First-principles data

According to HSE06 hybrid DFT, Sc on Mg's site in YMgAlSe4 (space group Imma) has a transition level above valence band (+1/0) of 1.37 eV and a transition level below conduction band (+1/0) of 0.02 eV.

According to r²SCAN with HSE06 band edges, an oxygen interstitial (Oᵢ) in scandium tantalate (space group #30) (remark: further charges may be stable) has a transition level above valence band (+2/0) of 1.16 eV, a transition level below conduction band (+2/0) of 4.08 eV, a transition level above valence band (0/-2) of 2.55 eV and a transition level below conduction band (0/-2) of 2.69 eV.